DFT results

When ordered In₀.₅Al₁.₅BAs₃ in P3m1 is calculated with r2SCAN, the E_f is -0.2 eV atom⁻¹.

When Cd₂MgCaSe₄ in P2/m is calculated with PET-MAD-S 1.6+D3(BJ) (machine-learned potential), the E_f is -1.3 eV atom⁻¹.

We ran HSE06 on ZrVC in P2₁/m and found that its E_f is -0.5 eV atom⁻¹.

We ran PET-OMat-S (machine-learned potential) on ordered Ba₀.₂₅Sr₀.₇₅AgIn in Pm and found that its E_f is -0.4 eV atom⁻¹.